Σ3 [11̄0] tilt ATGB in fcc Cu with (557̄) and (1̄1̄3) terminating planes | RPBE (remark: the same calculation in r2SCAN missed its lab check; may depend on the cell's size) | GBE (grain boundary energy): 0.530 J/m2
monoclinic Hf1 O4 Zr1 in Pc, complex formed by an interstitial H atom and a Sc dopant on a Hf site, polar orthorhombic phase, Hf and Zr in alternate (001) planes, charge +1, C1 symmetry, local vibrational mode: the 3rd highest of 3, a bend or wag of H across its bond to O | RPBE at r²SCAN's lattice (remark: may lie within the host's longitudinal optical band) | harmonic vibrational wavenumber: 809 cm-1
gas-phase reaction AlMe2(OiPr) + H2O → AlMe2(OH) + iPrOH | PBE0-D3(BJ) | transition-state imaginary wavenumber (magnitude): 945 cm-1 | length of the O-H bond being cleaved at the first-order saddle point: 1.190 Å | length of the Al-O bond being cleaved at the first-order saddle point: 1.861 Å | O···H separation in the TS structure for the nascent bond: 1.248 Å | Al···O separation in the TS structure for the nascent bond: 1.897 Å
otherwise H-covered Si(111), band of the Si-Si stretch of SiH bonded to two Cl and Si (mixed with the motion of the slab's own bonds; symmetric Si-Cl stretch of Cl bonded to Si; one mode per cell) at the reacting site after the step SiH2Cl2(g) → SiHCl2* + H* (at two neighbouring top atoms (bare Si and bare Si)), 1.2 nm² cell | r²SCAN+rVV10 (remark: the product may have lower forms; less sure, as it couples to atoms that were held) | contribution of the assigned motion to the band: 40 %
6-atom Al cluster on bare β-Mo₂N(001), lowest flat-lying form | GGA-PBEsol | shortest Al-Al bond length in the cluster: 2.91 Å | d_min(N_surf): 1.94 Å | Bader charge transfer from the cluster to the support (positive when the cluster loses electrons): 3.63 e | net Hirshfeld spin moment of the cluster: 0.0 μB | adhesion energy from a single-point free-cluster reference at the supported geometry (positive if bound): 16.49 eV
a-InGaZnO₄ at a low density of 5.24 g/cm³, O atom (neighbours Zn at 1.97 Å (which has 5 O), In at 2.06 Å (5 O), In at 2.06 Å (5 O)), defect-free, quenched sample 2, 1 eV broadening, energy scale calibrated to ZnO's measured peak | r²SCAN with a full core hole (remark: such values missed their lab check; a learned potential made the glass) | oxygen K-edge XAS onset (0.25 Mb cross-section threshold): 531.11 eV | center of mass of the O K-edge XAS spectrum between 528 and 548 eV: 538.39 eV | O K-edge NEXAFS peak position (1st of 5): 533.5 eV | O K-edge XAS peak position (peak 2 of 5): 534.8 eV | O K-edge XAS peak energy E_peak (3rd of 5): 536.8 eV | energy position of peak 4 of 5 in the O K-edge X-ray absorption near-edge structure: 540.5 eV
a 4-atom Al cluster on monolayer 1T-PtSe2, lowest form found, unreacted with the surface | GGA-PBEsol (remark: the same calculation in r2SCAN+rVV10 missed its lab check; rests on an intact structure that is metastable against reacting with the surface; the flat form isn't level) | E_b = [n E_adatom/slab − E_cluster/slab − (n − 1) E_slab]/n: 0.40 eV | adatom detachment energy (one atom, final state an isolated adatom): 0.88 eV | formation energy per atom relative to the bulk metal: 1.16 eV | binding energy per atom relative to free atoms (positive = bound): 2.65 eV | binding energy relative to separate adsorbed clusters of 2 and 2 atoms (positive if bound): 1.27 eV
BF(a) → B(a) + F(a) dissociation step on the Mo(110) facet | RPBE//rev-vdW-DF2 | activation energy from the adsorbed reactant: 1.54 eV
tetragonal PbTiO₃ in P4mm, Zr dopant on a Pb site | DD-RSH-CAM | ZPL position for hole capture by a center of charge +1: 2.73 eV | lattice reorganization energy λ (h⁺ capture, initial q = +1): 1.07 eV | ⟨ħω⟩ (h⁺ capture, initial q = +1): 80 meV | lower bound on the Huang–Rhys factor S for hole capture in charge state +1: 13.3 | classical barrier height E_b for nonradiative h⁺ capture at q = +1: 0.65 eV | photoluminescence peak energy for radiative recombination of a valence-band hole with the defect in charge state +1: 1.66 eV
corundum (Al₂O₃), interstitial Pd atom, in the growth that favours it most, with chemical potentials relative to the elements of 0 eV for Pd | r²SCAN with HSE06 band edges (remark: a lower state may be missing; an unsure finite-size correction; not checked against measurements) | formation energy in the +2 charge state with the Fermi level at the valence band maximum: 1.75 eV
beta-Si₃N₄ (0001) surface, 6.0 NH₂/nm² + 6.0 NH/nm², reaction N-SiH3* + NH3 → N-SiH2(NH2)* + H2 (co-reactant's ligand exchange; following N-H* + SiH3(NiPr2) → N-SiH3* + HNiPr2; the grafted Si is bonded to one NH of the surface), 1.50 nm² cell | transition-state theory on HSE06-D3(BJ)//r²SCAN+rVV10 (remark: r2SCAN+rVV10 missed its lab check on barriers) | log₁₀ of the first-order rate constant for reaction from the adsorbed state, in s⁻¹, at 300 °C: -2.6 | log₁₀ of the first-order rate constant for reaction from the adsorbed state, in s⁻¹, at 400 °C: -0.9
the gas-phase dissociation SiCl2(C2H4)⁻ (rearranged) → SiCl(C2H4)⁻ + Cl | ωB97M-V//ωB97X-D3(BJ) (remark: not checked against measurements) | ΔE_diss(0 K): 2.94 eV